First-principles data

r²SCAN run on AlLaAg2 (R-3m) finished: elastic constant C13 = 56.99 GPa, elastic constant C33 = 60.87 GPa, elastic constant C44 = 27.26 GPa, Poisson's ratio (Hill average) = 0.336, longitudinal speed of sound in a polycrystal = 3.774 km/s, transverse speed of sound in a polycrystal = 1.875 km/s
GGA-PBEsol run on MgSc2Se4 (I-42m) finished: elastic constant C13 = 19.32 GPa, elastic constant C33 = 29.57 GPa, elastic constant C44 = 10.91 GPa, Poisson's ratio (Hill average) = 0.357
rVV10 run on InGa7Se6S2 (P3m1) finished: elastic constant C13 = 12.89 GPa, elastic constant C33 = 37.99 GPa, elastic constant C44 = 9.08 GPa, Poisson's ratio (Hill average) = 0.266
HSE run on Mn3Pb (P63/mmc) finished: elastic constant C13 = 28.62 GPa, elastic constant C33 = 97.89 GPa, elastic constant C44 = 40.65 GPa, largest spin moment on one atom = 4.367 μB, Poisson's ratio (Hill average) = 0.256, longitudinal speed of sound in a polycrystal = 3.440 km/s